First-principles data

titanium disilicide (space group Fddd), carbon interstitial migration, lattice parameters ordered a < b < c by RPBE on rescaled r²SCAN geometries (remark: not checked against measurements) => diffusion barrier along [100] without ZPE correction 0.90 eV, migration energy E$_m$ along [100] including r2SCAN ZPE 0.87 eV